We ran r2SCAN with HSE06 band edges on Ti on Al's site in GaAlF6 (space group R-3) (in the growth that favours it most) and found that its energy of defect formation with the Fermi level at the gap centre is -0.94 eV.
When a vacant O site in Ti₂O(PO₄)₂ (space group #2) (Wyckoff 2i, x = 0.13, y = 0.78, z = 0.98, growth conditions giving the defect its lowest formation energy) is calculated with r2SCAN with HSE06 band edges, the energy of defect formation with the Fermi level at the gap centre is 0.19 eV.
When a Ba-on-Sc antisite defect in Ba₂ScO₃F (space group #107) (at the allowed chemical potentials that minimize its formation energy) is calculated with r2SCAN with HSE06 band edges (remark: further charges may be stable), the energy of defect formation with the Fermi level at the gap centre is 2.07 eV.
When a La-on-W antisite defect in La₂WO₆ (space group #31) (Wyckoff position 2a at (0, 0.25, 0.52), chemical potentials most favourable to the defect) is calculated with r2SCAN with HSE06 band edges (remark: further charges may be stable), the energy of defect formation with the Fermi level at the gap centre is 2.84 eV.
We ran r2SCAN+rVV10 with HSE06 band edges on Ba incorporated on the K sublattice in cubic antiperovskite K₃OI (at the allowed chemical potentials that minimize its formation energy) (remark: further charges may be stable) and found that its energy of defect formation with the Fermi level at the gap centre is 0.51 eV.
We ran r2SCAN with HSE06 band edges on Mn incorporated on the Zn sublattice in ZnBeGe₂N₄ (space group #82) (in equilibrium with the competing phases the host would decompose into) and found that its energy of defect formation with the Fermi level at the gap centre is 0.72 eV.
We ran r2SCAN with HSE06 band edges on Mn incorporated on the Sn sublattice in SrSnS₃ (space group #62) (at the allowed chemical potentials that minimize its formation energy) (remark: further charges may be stable) and found that its energy of defect formation with the Fermi level at the gap centre is 0.62 eV.
We ran r2SCAN with HSE06 band edges on Ho incorporated on the Li sublattice in ilmenite-type LiNbO₃ (at the allowed chemical potentials that minimize its formation energy) (remark: further charges may be stable) and found that its energy of defect formation with the Fermi level at the gap centre is -1.66 eV.
We ran r2SCAN with HSE06 band edges on Mn incorporated on the Y sublattice in SrY₂O₄ (space group #63) (at the allowed chemical potentials that minimize its formation energy) (remark: further charges may be stable) and found that its energy of defect formation with the Fermi level at the gap centre is 1.24 eV.
We ran r2SCAN with HSE06 band edges on Cl incorporated on the O sublattice in BaSr₃O₄ (space group #65) (Wyckoff 4i, x = 0, y = 0.26, z = 0, growth conditions giving the defect its lowest formation energy) (remark: further charges may be stable) and found that its energy of defect formation with the Fermi level at the gap centre is -0.03 eV.
When a F-on-O antisite defect in TeOF₂ (space group #4) (Wyckoff position 2a at (0.2, 0.54, 0.94), chemical potentials most favourable to the defect) is calculated with r2SCAN+rVV10 with HSE06 band edges (remark: further charges may be stable), the energy of defect formation with the Fermi level at the gap centre is 0.52 eV.
We ran r2SCAN with HSE06 band edges on the H interstitial in scheelite-type BaWO₄ (space group #88) (at the allowed chemical potentials that minimize its formation energy) and found that its energy of defect formation with the Fermi level at the gap centre is 1.19 eV.